Si₂C (space group Cm), S-for-C substitution (SC) (site 1 of 4), on 1 of 12 sublattice sites | r2SCAN | N(E) within ~0.4 eV of E_F: 0.053 states/eV per atom
Mo₃Ru (space group Pm-3n), Cu-for-Ru substitution (CuRu), on 1 of 8 sublattice sites | HSE06 | N(E) within ~0.4 eV of E_F: 0.815 states/eV per atom
YZr₄N₄ (space group I4/m), O-for-N substitution (ON), on 1 of 16 sublattice sites | r2SCAN | N(E) within ~0.4 eV of E_F: 0.343 states/eV per atom
HfTi₃Si₄ (space group Pmc2₁) | HSE12s | N(E) within ~0.4 eV of E_F: 0.264 states/eV per atom
Ti₄TaW₁₃ (space group Cm), middle pair | vdW-DF-cx | N(E) within ~0.4 eV of E_F: 0.782 states/eV per atom
W₅Cr₃N₈ (space group P3m1), Ti-for-Cr substitution (TiCr) (site 1 of 3), dopant: Ti, 16.7% | optB88-vdW | N(E) within ~0.4 eV of E_F: 0.517 states/eV per atom | spin polarisation of the electronic states near the Fermi level: 17.88 % | net magnetic moment of the simulation cell (spin only): 9.374 Bohr magnetons | maximum local spin moment: 1.848 Bohr magnetons
HfZr₂Ti₂N₅ (space group I4mm), neutral Ti-on-Zr antisite defect (TiZr) (site 2 of 2), simulation box of 50 atoms | HSE06 | N(E) within ~0.4 eV of E_F: 0.336 states/eV per atom
BaAg₄As₂ (space group P4₂/mnm) | r2SCAN | N(E) within ~0.4 eV of E_F: 0.193 states/eV per atom
Ti₂Co₂NiSi₄ (space group P-3m1) | r²SCAN+rVV10 | N(E) within ~0.4 eV of E_F: 0.421 states/eV per atom
CaPt₂O₄ (space group P4₂/mmc), Cu-for-Pt substitution (CuPt), on 1 of 8 sublattice sites | HSE03 | N(E) within ~0.4 eV of E_F: 0.408 states/eV per atom
TaNb₂CN₂ (space group P3m1), neutral C-site vacancy (VC) (site 1 of 2), simulation box of 48 atoms | r2SCAN | N(E) within ~0.4 eV of E_F: 0.312 states/eV per atom
NbRh₃ (space group Pm-3m), Cu-for-Rh substitution (CuRh), dopant: Cu, 16.7% | r²SCAN+D3(BJ)-ATM | N(E) within ~0.4 eV of E_F: 0.517 states/eV per atom
Ba4FeCuO4F4 (space group Cmmm) | PBEsol | N(E) within ~0.4 eV of E_F: 0.153 states/eV per atom | maximum local spin moment: 2.692 Bohr magnetons | Ba₂CuO₂F₂–Ba₂FeO₂F₂ mixing energy (I4/mmm endmembers as reference): -31.20 meV/atom
YB₄ (space group P4/mbm), La-for-Y substitution (LaY), on 1 of 8 sublattice sites | r²SCAN+SOC | N(E) within ~0.4 eV of E_F: 0.115 states/eV per atom
HfZrSe₂Te₂ (space group P-3m1), neutral Hf-on-Zr antisite defect (HfZr), simulation box of 48 atoms | MVS | N(E) within ~0.4 eV of E_F: 0.091 states/eV per atom
VPd3 (space group Pm-3m), K substituting for V, 1 in 8 | HSEsol | N(E) within ~0.4 eV of E_F: 0.613 states/eV per atom | spin polarisation of the electronic states near the Fermi level: 40.58 % | net magnetic moment of the simulation cell (spin only): 11.68 Bohr magnetons | maximum local spin moment: 2.050 Bohr magnetons